Simulation summary

Q: What does DFT (r2SCAN) give for CdAu₂Sn [No. 6]?
A: The volume is 21.0 Å³ per atom.

Q: What does DFT (r2SCAN) give for Be₃Zn₅S₇Se [No. 156]?
A: The volume is 18.0 Å³ per atom.

Q: What does DFT (r2SCAN) give for BeSiSb2 [I-42d]?
A: The volume is 24.7 Å³ per atom.

Q: What does DFT (PBEsol) give for Cd2SeO [Cm]?
A: The volume is 20.6 Å³ per atom.